formula  space group  case  functional  remark  result
alpha-aluminum oxide  #167  Ge_Al-Ca_Al pair, charge +1, spin 1/2, about C1 symmetry, nucleus: O with 4 Al at 1.84 to 1.98 Å, 2.8 Å from the atom with the most spin  HSE06  -  Fermi contact hyperfine coupling a_iso of ¹⁷O -3.39 MHz; uniaxial hyperfine constant b of the oxygen-17 nucleus (A∥ = a + 2b) -4.19 MHz; ¹⁷O quadrupolar coupling constant CQ 2.21 MHz; quadrupolar asymmetry parameter ηQ 0.63; N↑ − N↓ in the atom's Voronoi cell 0.022 electrons; net s-electron spin within the atom's projector augmented-wave sphere 0.001 electrons
baddeleyite (zirconium dioxide)  -  Mo_Zr, charge -1, spin 3/2, about C1 symmetry, nucleus: O with 3 Zr at 2.13 to 2.26 Å and 1 Mo at 2.22 Å, 2.22 Å from the atom with the most spin  HSE06  -  Fermi contact hyperfine coupling a_iso of ¹⁷O -3.53 MHz; uniaxial hyperfine constant b of the oxygen-17 nucleus (A∥ = a + 2b) 1.34 MHz; ¹⁷O quadrupolar coupling constant CQ -0.82 MHz; quadrupolar asymmetry parameter ηQ 0.51; N↑ − N↓ in the atom's Voronoi cell 0.061 electrons; net s-electron spin within the atom's projector augmented-wave sphere 0.001 electrons
HZO (HfZrO4)  #7  Cr_Hf, polar orthorhombic phase, Hf and Zr in alternate (001) planes, charge -1, spin 3/2, about C1 symmetry, nucleus: O with 1 Cr at 1.94 Å and 2 Zr at 2.02 to 2.17 Å, 1.94 Å from the atom with the most spin  PBEsol on HSE06 geometries  -  Fermi contact hyperfine coupling a_iso of ¹⁷O 1.88 MHz; uniaxial hyperfine constant b of the oxygen-17 nucleus (A∥ = a + 2b) 2.04 MHz; ¹⁷O quadrupolar coupling constant CQ -2.69 MHz; N↑ − N↓ in the atom's Voronoi cell 0.026 electrons
monoclinic hafnia  -  S_O-C_O pair, charge -1, spin 1/2, on the O site with 4 Hf at a mean 2.20 Å and the O site with 3 Hf at a mean 2.08 Å, about C1 symmetry, nucleus: O with 3 Hf at 2.02 to 2.18 Å, 4.25 Å from the atom with the most spin  HSE06  this charge is never the stable one  Fermi contact hyperfine coupling a_iso of ¹⁷O -5.48 MHz; uniaxial hyperfine constant b of the oxygen-17 nucleus (A∥ = a + 2b) -1.91 MHz; ¹⁷O quadrupolar coupling constant CQ 0.68 MHz; quadrupolar asymmetry parameter ηQ 0.79; N↑ − N↓ in the atom's Voronoi cell 0.011 electrons; net s-electron spin within the atom's projector augmented-wave sphere 0.001 electrons
hafnon (hafnium orthosilicate)  -  V_Hf-F_O pair, charge 0, spin 1/2, about C1 symmetry, nucleus: O with 1 Si at 1.61 Å and 2 Hf at 2.13 to 2.27 Å, 2.73 Å from the atom with the most spin  DD-PBE0 on HSE06 geometries  this charge is never the stable one  Fermi contact hyperfine coupling a_iso of ¹⁷O -1.75 MHz; uniaxial hyperfine constant b of the oxygen-17 nucleus (A∥ = a + 2b) -4.44 MHz; N↑ − N↓ in the atom's Voronoi cell 0.022 electrons
zircon-type ZrSiO4  -  Y_Zr-F_O pair, charge +1, spin 1/2, about C1 symmetry, nucleus: O with 1 Si at 1.60 Å, 1 Zr at 2.21 Å and 1 Y at 2.33 Å, 2.53 Å from the atom with the most spin  HSE06  -  Fermi contact hyperfine coupling a_iso of ¹⁷O -3.75 MHz; uniaxial hyperfine constant b of the oxygen-17 nucleus (A∥ = a + 2b) -9.81 MHz; ¹⁷O quadrupolar coupling constant CQ -3.37 MHz; quadrupolar asymmetry parameter ηQ 0.69; N↑ − N↓ in the atom's Voronoi cell 0.055 electrons; net s-electron spin within the atom's projector augmented-wave sphere 0.001 electrons